First-principles data

ZrTiO4 (Pmn21), (100) surface, 3.9 Å film / HSE03 / ionization potential (IP) 8.5 eV
ordered In0.5Al0.5Sb (Pmm2, No. 25) / PBE / DOS within ~0.4 eV of EF 0.396 states/eV per atom